{"formula": "Ge₃Sn₈C", "sg": "P3m1", "case": "+1.5% biaxial strain in the (0001) plane", "xc": "AM05", "average DOS within approximately ±0.4 eV of the Fermi level [states/eV per atom]": 0.163}
{"formula": "Te₂O₂SeS", "sg": "Pm", "case": "+2% biaxial strain in the (001) plane", "xc": "HSE06+D3", "remark": "doubtful: two programs disagree under rev-vdW-DF2", "lattice parameter a [Å]": 4.503}